Simulation summary

BaZnF4 in Cmc21, orthorhombic (uniaxially strained by +1% along [100]) was studied in r2SCAN meta-GGA, where its lowest zone-centre optic mode frequency (negative when imaginary) equals 53.86 cm-1, its mean electronic dielectric constant ε_∞ equals 2.410 and its isotropically averaged refractive index n(λ → ∞) equals 1.552. As measured, unstrained BaZnF4 (Cmc21) has a refractive index of 1.507 (at 1060 nm, middle principal value).

Within PBE+D3(BJ), WSnS4 in P-3m1, trigonal is found to have an atomic volume of 19.6 Å³/atom.

Within DFT (PBE), Al2AsSb in P-4m2, tetragonal is found to have a lowest zone-centre optic mode frequency (negative when imaginary) of 78.91 cm-1.

Within r2SCAN+D3(BJ), Nb2SSe2Te in P3m1, trigonal (P3m1 configuration, 8% heteroatomic pairs) is found to have an average DOS within approximately ±0.4 eV of the Fermi level of 0.731 states/eV per atom.

Ge2SbGaTe5 in P3m1 was studied in rev-vdW-DF2, where its atomic volume equals 28.3 Å³/atom.

Pb7S4Se3 in R3m, rhombohedral was studied in RPBE, where its relative energy vs. the R-3m ordering with 29% heteroatomic pairs equals -0.001 meV/atom.

PdAu in R-3m (+0.8% biaxial strain in the (0001) plane) was studied in DFT (PBEsol), where its cell parameter a equals 2.840 angstrom, its c-axis length equals 13.62 angstrom, its density equals 15.89 g cm⁻³, its average nearest-neighbor distance equals 2.800 angstrom, its shortest center-to-vertex distance in the Pd coordination polyhedron equals 2.800 angstrom and its longest Pd bond length in the first coordination shell equals 2.840 angstrom.

FeCoPtNi in Pmmm (-0.75% biaxial strain in the (001) plane) was studied in DFT (PBE), where its average DOS within approximately ±0.2 eV of the Fermi level equals 0.716 states/eV per atom, its average Fermi velocity equals 3.452 10⁵ m/s, its spin polarization near the Fermi level equals -54.07 %, its maximum local spin moment equals 2.950 Bohr magnetons, its strain energy equals 1.604 meV/atom and its mean in-plane stress σ_∥ (positive = tensile) equals -2.336 GPa.

Within DFT (PBEsol), Hf4NbC5 in I4/mmm is found to have a cell parameter a of 3.235 angstrom, a c-axis length of 22.82 angstrom, a density of 12.06 g cm⁻³ and an average nearest-neighbor distance of 2.262 angstrom.

Within DFT (PBEsol), PbFCl-type SrFCl (uniaxially strained by -1.5% along [100]) (remark: without LO-TO splitting) is found to have a maximum zone-center phonon frequency (no LO-TO splitting) of 314 cm-1.

In2SiGeO7 in Cm, monoclinic (uniaxial [001] strain of +1.6%, laterally clamped) was studied in DFT (PBE) (remark: doubtful), where its harmonic mean of the directional hole effective masses equals 1.846 m_e.

Ba2ZrTiO6 in Fm-3m was studied in DFT (PBE) (remark: without LO-TO splitting), where its maximum zone-center phonon frequency (no LO-TO splitting) equals 749 cm-1.

BeZn2S2Se in Imm2 was studied in DFT (PBEsol), where its formation enthalpy equals -0.83 eV per atom.

MgV2O5 in Cmcm, orthorhombic was studied in r2SCAN meta-GGA, where its maximum local spin moment equals 1.040 Bohr magnetons.

NaSr2O6Br in Fm-3m (on the lattice of NaSr2O6I) was studied in DFT (PBEsol) (remark: doubtful), where its harmonic mean of the directional hole effective masses equals 1.528 m_e.

Within MACE-MPA-0 (machine-learned potential), Mg4CuO5 in I4/m, tetragonal is found to have a lowest zone-centre optic mode frequency (negative when imaginary) of 185.0 cm-1.